Computed values

crystal; space group; functional; result
BiTiS₂; P2/c; r2SCAN; "ε′(633 nm) -0.39; imaginary dielectric function ε2(633 nm) 9.6"
La2Rh3; Cmce; r2SCAN; "5d orbital population per La atom (occupied states) 2.1; La 5d-band center vs. EF (occupied states) -2.36 eV; 4f orbital population per La atom (occupied states) 0.2; La 4f-band center vs. EF (occupied states) -1.77 eV; 4d orbital population per Rh atom (occupied states) 8.3; Rh 4d-band center vs. EF (occupied states) -2.24 eV"
NiGaCm₃S₇; P6₃; r2SCAN; calculated band gap in the presence of spin-orbit coupling 1.56 eV
CdIn₅Ga₄; P4/mmm; r2SCAN; "reflectivity (450 nm) 91 %; reflectivity (550 nm) 91 %; reflectivity (633 nm) 90 %; reflectivity (650 nm) 90 %"